DFT results

Compound & Case & Functional & Remark & ΔE$_{rxn}$ (electronic) [eV] & ΔG at 200 °C with each gas at 1 bar [eV] & ΔG at 300 °C with each gas at 1 bar [eV] & ΔG at 400 °C with each gas at 1 bar [eV] \\
\hline
reaction Ru(C2H5)Cp(CO)2(g) + 2 CH3CH2OH(g) → Ru(s) + 2 CH3CHO(g) + 7/2 C2H4(g) + 2 CO(g) & - & optB88-vdW//rev-vdW-DF2 & this method missed its lab check, putting depositions too far uphill & 4.10 & 0.20 & -0.51 & -1.21 \\
reaction Co(acac)3(g) + Al(CH3CH(CH2)CH3)3(g) → CoAl(s) + 3 CH3C(CH2)CH3(g) + 3 CH3CCH(g) + 6 CO(g) + 6 H2(g) & acac: acetylacetonate & rev-vdW-DF2 & this method missed its lab check, putting depositions too far uphill & 15.91 & 2.23 & -0.18 & -2.59 \\